* AlSiCN (P3m1), -2.4% uniaxial strain along [11-20]: PET-OMAD-S (machine-learned potential) volume 10.3 Å³/atom
* Rb4H4TeSSe2 (Cm): optB88-vdW formation energy -0.74 eV/atom
* Pt₃TeS₅ (No. 8), uniaxially strained by +1.5% along [010]: BEEF-vdW (remark: doubtful: it relaxed to a cell whose proportions differ from the given one's by over 8%) volume 22.5 Å³/atom
* spinel CdAl2O4 (Fd-3m), +3% shear strain between [110] and [001]: GW (G0W0 from HSE06) calculated band gap 5.19 eV
* Ca2SnS3 (Immm): hybrid DFT (HSE06) (remark: doubtful: the cell's symmetry or starting geometry may have kept it from a lower structure) electron effective mass 0.21 m_e
* Y₄CuZn (No. 123): DFT (r2SCAN) (remark: without LO-TO splitting) highest zone-center phonon 146 cm-1
* TaNbPd₄ (No. 12): DFT (r2SCAN) lattice constant a 4.821 Å, lattice constant b 8.422 Å, lattice constant c 2.851 Å, density 12.45 g/cm³, mean distance to the nearest neighbour 2.785 Å, mean distance from Ta to its 12 nearest neighbours 2.801 Å
* Mg₂AuZn₃ (No. 166): AM05 formation energy -0.27 eV/atom
* ZnSn4SeTe4 (I4mm): r²SCAN+rVV10 calculated band gap 0.00 eV
* HfFe₄Pd (No. 216): hybrid DFT (HSE06) formation energy -0.18 eV/atom
* Ti₂Hg (No. 139): HISS lowest optical phonon at the zone centre (negative if imaginary) 92.85 cm⁻¹
* TiCo3B (Pm-3m): hybrid DFT (HSE06) longitudinal speed of sound in a polycrystal 7.432 km/s, transverse speed of sound in a polycrystal 4.065 km/s, elastic Debye temperature 620.0 K
* Pt₂B (No. 58): r²SCAN+SOC density of states within about 0.4 eV of the Fermi level 0.315 states/eV per atom
* CaMn2Bi2 (P-3m1): DFT (r2SCAN) (remark: not the ground state; without LO-TO splitting) highest zone-center phonon 178 cm-1
* Rb3TlCl4 (I4/mmm), +3% biaxial strain in the (100) plane: DFT (PBEsol) (remark: without LO-TO splitting) highest zone-center phonon 137 cm-1
* CoNiGeSi (No. 31): DFT (PBEsol) (remark: without LO-TO splitting) highest zone-center phonon 403 cm-1
* Sr₂CaInN (No. 123): MS-PBEl formation energy -0.47 eV/atom
* Ca2CdSe3 (Immm): DFT (LDA) (remark: without LO-TO splitting) highest zone-center phonon 290 cm-1
* SnSi2C (R3m): hybrid DFT (HSE06) volume 17.9 Å³/atom
* V4Cr2N3 (C2): PET-OMat-S (machine-learned potential) formation energy -0.82 eV/atom
* LaYCuZn (No. 216): hybrid DFT (HSE06) elastic constant C44 30.62 GPa, Poisson's ratio (Hill average) 0.276, longitudinal speed of sound in a polycrystal 3.960 km/s, transverse speed of sound in a polycrystal 2.203 km/s, elastic Debye temperature 252.3 K
* Ti₂NiAl₃ (No. 156): DFT (r2SCAN) (remark: without LO-TO splitting) highest zone-center phonon 348 cm-1
* W₃Ti (No. 123): DFT (r2SCAN) volume 15.9 Å³/atom
* Sr₃PbSe₄ (No. 47): DFT (PBEsol) (remark: without LO-TO splitting) highest zone-center phonon 156 cm-1